formula & symmetry & case & theory & remark & result \\
\hline
InPt2Sc3 (1 1 0) surface & P4/mmm, No. 123 & 9.3 Å thick layer & r²SCAN & - & average nearest-neighbor distance ⟨dNN⟩ 2.774 Å; distance between the top and bottom atomic planes of the slab 7.327 Å; smallest interatomic separation 2.609 Å \\
YScSn & P4/nmm & (101) surface, 7.7 Å film & r²SCAN & - & average nearest-neighbor distance ⟨dNN⟩ 2.989 Å; distance between the top and bottom atomic planes of the slab 5.926 Å; smallest interatomic separation 2.918 Å \\
PdMgCa & - & (100)-oriented film, t ≈ 14 Å, outermost Mg atoms replaced with In & PBEsol & - & average nearest-neighbor distance ⟨dNN⟩ 2.800 Å; height difference Δz between the highest and lowest atoms 13.79 Å; distance from a substituted site to the nearest host atom in the film 2.641 Å \\
WNiO4 (0 1 0) surface & P21/c, No. 14 & 4.7 Å thick layer & r²SCAN & - & average nearest-neighbor distance ⟨dNN⟩ 1.836 Å; distance between the top and bottom atomic planes of the slab 4.742 Å; smallest interatomic separation 1.758 Å \\
Ni2Ti13 (1 1 0) surface & P-1, No. 2 & 8.3 Å thick layer & r²SCAN & - & average nearest-neighbor distance ⟨dNN⟩ 2.522 Å; distance between the top and bottom atomic planes of the slab 7.546 Å; smallest interatomic separation 2.345 Å \\
Cu6NiCo (11-20) surface & P3m1, No. 156 & 3.7 Å thick layer & r²SCAN & - & average nearest-neighbor distance ⟨dNN⟩ 2.386 Å; distance between the top and bottom atomic planes of the slab 2.410 Å; smallest interatomic separation 2.151 Å \\
Fe7Mn (1 0 0) surface & Cmmm, No. 65 & 5.6 Å thick layer & PBEsol & - & average nearest-neighbor distance ⟨dNN⟩ 2.379 Å; distance between the top and bottom atomic planes of the slab 4.630 Å; smallest interatomic separation 2.336 Å \\
Ta5Cr & Cmmm & (100) surface, 9.2 Å film & r²SCAN & - & average nearest-neighbor distance ⟨dNN⟩ 2.685 Å; distance between the top and bottom atomic planes of the slab 6.953 Å; smallest interatomic separation 2.583 Å \\
BaGeP2 (1 1 0) surface & I-42d, No. 122 & 20.3 Å thick layer & HSE06 & - & average nearest-neighbor distance ⟨dNN⟩ 2.521 Å; distance between the top and bottom atomic planes of the slab 19.02 Å; smallest interatomic separation 2.168 Å \\
AlZnAgSc (1 1 0) surface & F-43m, No. 216 & 4.5 Å thick layer & r²SCAN & - & average nearest-neighbor distance ⟨dNN⟩ 2.735 Å; distance between the top and bottom atomic planes of the slab 2.818 Å; smallest interatomic separation 2.725 Å \\
Zr2Ta2Rh & I4/mmm & (110) surface, 4.7 Å film & r²SCAN & - & average nearest-neighbor distance ⟨dNN⟩ 2.608 Å; distance between the top and bottom atomic planes of the slab 2.398 Å; smallest interatomic separation 2.553 Å \\
BiCuCa (10-10) surface & P-62m, No. 189 & 18.6 Å thick layer & r²SCAN & - & average nearest-neighbor distance ⟨dNN⟩ 2.865 Å; distance between the top and bottom atomic planes of the slab 17.89 Å; smallest interatomic separation 2.503 Å \\
Zn2AuLaSi (0 1 0) surface & Imm2, No. 44 & 12.7 Å thick layer & r²SCAN & - & average nearest-neighbor distance ⟨dNN⟩ 2.618 Å; distance between the top and bottom atomic planes of the slab 11.13 Å; smallest interatomic separation 2.407 Å \\
CuPt2Co (11-20) surface & R3m, No. 160 & 4.0 Å thick layer & r²SCAN & - & average nearest-neighbor distance ⟨dNN⟩ 2.474 Å; distance between the top and bottom atomic planes of the slab 2.603 Å; smallest interatomic separation 2.211 Å \\
GaMo4GeC2 (11-20) surface & P-6m2, No. 187 & 7.7 Å thick layer & r²SCAN & - & average nearest-neighbor distance ⟨dNN⟩ 2.197 Å; distance between the top and bottom atomic planes of the slab 6.603 Å; smallest interatomic separation 1.996 Å \\
YMnFeSi2 & I-4m2 & (100) surface, 5.8 Å film & PBEsol & - & average nearest-neighbor distance ⟨dNN⟩ 2.399 Å; distance between the top and bottom atomic planes of the slab 3.929 Å; smallest interatomic separation 2.208 Å \\
CaBa (1 0 0) surface & P4/nmm, No. 129 & 14.0 Å thick layer & r²SCAN & - & average nearest-neighbor distance ⟨dNN⟩ 4.026 Å; distance between the top and bottom atomic planes of the slab 12.34 Å; smallest interatomic separation 3.923 Å \\
Cd4MgS2Te3 (11-20) surface & R3m, No. 160 & 6.6 Å thick layer & r²SCAN & - & average nearest-neighbor distance ⟨dNN⟩ 2.590 Å; distance between the top and bottom atomic planes of the slab 5.124 Å; smallest interatomic separation 2.364 Å \\
RuPdO4 & - & (010) film, about 10 Å thick ({110} on the underlying tetragonal axes), with S for the outermost O & PBEsol & - & average nearest-neighbor distance ⟨dNN⟩ 1.986 Å; height difference Δz between the highest and lowest atoms 9.934 Å; distance from a substituted site to the nearest host atom in the film 2.253 Å \\
SrBa & - & (10-10)-oriented film, t ≈ 11 Å, outermost Ba atoms replaced with Eu & PBEsol & - & average nearest-neighbor distance ⟨dNN⟩ 4.055 Å; height difference Δz between the highest and lowest atoms 8.247 Å; distance from a substituted site to the nearest host atom in the film 3.959 Å \\
Fe4Mn3 (1 0 0) surface & I4mm, No. 107 & 3.7 Å thick layer & PBEsol & doubtful & average nearest-neighbor distance ⟨dNN⟩ 2.352 Å; distance between the top and bottom atomic planes of the slab 3.214 Å; smallest interatomic separation 2.235 Å \\
Cd5S2Se3 (1 0 0) surface & C2, No. 5 & 18.9 Å thick layer & HSE06 & - & average nearest-neighbor distance ⟨dNN⟩ 2.524 Å; distance between the top and bottom atomic planes of the slab 18.65 Å; smallest interatomic separation 2.334 Å \\
Al7Mg2Ca3 (1 0 0) surface & C2/m, No. 12 & 9.2 Å thick layer & PBEsol & - & average nearest-neighbor distance ⟨dNN⟩ 2.882 Å; distance between the top and bottom atomic planes of the slab 8.059 Å; smallest interatomic separation 2.740 Å \\
Rh4TiMg3 (10-10) surface & R-3m, No. 166 & 3.8 Å thick layer & r²SCAN & - & average nearest-neighbor distance ⟨dNN⟩ 2.485 Å; distance between the top and bottom atomic planes of the slab 3.471 Å; smallest interatomic separation 2.229 Å \\